Simulation summary

## alpha-As2Se3, yttrium atom occupying an arsenic lattice site (Y_{As}), 4e Wyckoff site, 3 Se neighbours, mean distance 2.42 Å
DD-RSH-CAM results
remark: this charge state isn't settled
shortest Y–Se separation, defect charge +2: 2.78 Å
distance of the Y atom from the lattice site, charge +2: 1.24 Å
shortest Y–Se separation, defect charge 0: 2.78 Å
distance of the Y atom from the lattice site, charge 0: 0.72 Å
shortest Y–Se separation, defect charge -2: 2.80 Å
distance of the Y atom from the lattice site, charge -2: 0.73 Å